First-principles data

Crystal & Symmetry & System & Functional & Remark & Defect formation energy [eV] \\
\hline
Cu & Fm-3m & neutral N interstitial, 27-atom cell, from the pure elements & SevenNet-0 (machine-learned potential) & - & 2.33 \\
monoclinic Al5PAs2Sb2 & Cm, monoclinic & neutral Sb-on-Al antisite (SbAl) (next to 3 As and 1 Sb), 30-atom supercell, referenced to the pure elements & DFT-r2SCAN & doubtful: it includes the strain energy of another functional's geometry & 2.49 \\